Computed values

| Compound | System | Theory | Remark | Result |
|---|---|---|---|---|
| Si(100)-(2×1) with the dangling bond of each dimer atom saturated by H | band of the N-C stretch of CH3 bonded to N (mixed with the C-C stretch of CH3 bonded to C; 2 modes per cell) at the reacting site after the step Si-H* + Hf(NEtMe)4 → Si-Hf(NEtMe)3* + HNEtMe, in-plane cell area of 1.2 nm² | r2SCAN+rVV10 | the product may have lower forms | mean bond length ⟨r⟩ of the stretching bonds 1.455 angstrom; interatomic force constant along the bond axis, from the Cartesian Hessian 19.1 eV/Å²; band composition (share of the assigned motion) 30 % |
| amorphous SiO2 with 4.1 OH per nm² | band of the Si-O stretch of OH bonded to Si (mixed with the motion of the slab's own bonds; the 3rd highest in wavenumber of 3 such; 2 modes per cell) at the reacting site after the step O-SiHCl2* + H2O → O-SiHCl(OH)* + HCl (earlier: SiHCl3 binds at O-H and loses Cl as HCl), 1.5 nm² cell | DFT-PBEsol | one small patch, and a learned potential made the glass; the product may have lower forms | mean bond length ⟨r⟩ of the stretching bonds 1.630 angstrom |
| β-Si₃N₄(0001) (NH₂: 6.0 nm⁻², NH: 6.0 nm⁻²) | band of the antisymmetric Si-N stretch of NH bonded to two Si (mixed with the bend of NH bonded to two Si; one mode per cell) at the reacting site after the step N-H* + MoCl5 → N-MoCl4* + HCl, in-plane cell area of 1.5 nm² | rev-vdW-DF2 | the product may have lower forms | mean bond length ⟨r⟩ of the stretching bonds 1.718 angstrom |